Calculated properties

When Br3 Cl3 Hf1 Ti1 (P-31m) (2 + 2 superlattice) is calculated with r2SCAN+D3(BJ), the density of states within about 0.4 eV of the Fermi level is 0.396 states/eV per atom.